[PBEsol] CaIn2PbBr6 (calcium indium lead bromide) (#146), +3% uniaxial strain along [0001], other dimensions held: minimum optical phonon frequency ω_min at the Γ point (imaginary modes negative) = 34.95 1/cm, average electronic part of the relative permittivity = 4.351, isotropically averaged refractive index n(λ → ∞) = 2.086, Δn (n_e − n_o) = -0.024
[r2SCAN+D3(BJ)] SiH3Cl (#31): minimum optical phonon frequency ω_min at the Γ point (imaginary modes negative) = 65.64 1/cm
[HSE06] RbTlCuAuI4 (#5), +0.5% uniaxial strain along [100]: minimum optical phonon frequency ω_min at the Γ point (imaginary modes negative) = 18.88 1/cm
[LC-ωPBE] Cd3MgS3Te (R3m): minimum optical phonon frequency ω_min at the Γ point (imaginary modes negative) = 53.87 1/cm